Computed values

crystal, symmetry, theory, volume per atom [A^3/atom]
SrMn3P2, C2/m, DFT-r2SCAN, 18.4